Q: What does DFT (r2SCAN) give for tetragonal ordered BeTe₀.₇₅Se₀.₂₅ [P-4m2] (temperature: 300, carriers: electrons, doping: 19)?
A: The AMSET-calculated n-type mobility at room temperature along the axis with the second-highest mobility is 508 cm2/V·s, the Fröhlich scattering fraction for electrons in the impurity-free crystal at room temperature is 68 %, the polar optical phonon scattering rate of electrons in the pure crystal at room temperature is 8.0 per ps, the μn from AMSET at room temperature and 10¹⁹ electrons/cm³ is 91 cm2/V·s, the n-type electrical conductivity from AMSET at a carrier density of 10¹⁹ cm⁻³ and T = 300 K is 145 S/cm and the AMSET-calculated best-axis power factor (PF) at room temperature, maximized over electron concentration is 9.0 μW/(cm K²).